Task: estimate the r²SCAN result for Pd12Au6Al (R-3).
Answer: Pd 4d electron count per atom (filled states) 9.4, occupied Pd 4d band center relative to the Fermi level -2.28 eV, Au 5d electron count per atom (filled states) 9.7, occupied Au 5d band center relative to the Fermi level -4.04 eV, Al 3p electron count per atom (filled states) 1.9 and occupied Al 3p band center relative to the Fermi level -3.75 eV